Computed values

tetragonal ZnIn2SnP4 in I-42m, tetragonal by LDA → V/N 23.2 Å3/atom
tetragonal Hf2NbZn in P4/mmm, tetragonal by HSE06 → V/N 19.4 Å3/atom
tetragonal CaHfIr2Al in I-4m2, tetragonal by PBEsol → V/N 19.6 Å3/atom
tetragonal Na2SrBiF in P4/mmm, tetragonal by PET-MAD-S 1.6 (machine-learned potential) → V/N 24.0 Å3/atom
orthorhombic Ta2Cu in Fmmm, orthorhombic by PET-OMat-S (machine-learned potential) → V/N 16.2 Å3/atom
rhombohedral ordered AlP0.75As0.25 in R-3m, rhombohedral by LDA → V/N 16.2 Å3/atom
tetragonal Y3Zn2Si in P4/mmm, tetragonal by r²SCAN → V/N 22.3 Å3/atom
tetragonal Ti2NiPd5 in I4/mmm, tetragonal by PET-OMat-S (machine-learned potential) → V/N 14.6 Å3/atom
tetragonal HfTiZrPd in P4mm, tetragonal by SevenNet-0 (machine-learned potential) → V/N 19.3 Å3/atom
monoclinic Mg2CoZn2Cu in C2/m, monoclinic by PBEsol → V/N 14.3 Å3/atom
triclinic Ca3PbGa4O10 in P1, triclinic by MACE-MPA-0+D3(BJ) (machine-learned potential) → V/N 12.7 Å3/atom
anti-CdI2-type Ti2O in P-3m1, trigonal by revTPSS → V/N 12.1 Å3/atom